Calculations on CsCl-type LiPb(110) (12.4 Å film) with PET-OMat-S (machine-learned potential) yield an E_surf of 0.44 J/m2.

With PBE+D3(BJ), we obtain for a sheet of BiSbSeTe2 (space group C2/m) (3 layers) a calculated smallest direct gap of 0.336 eV.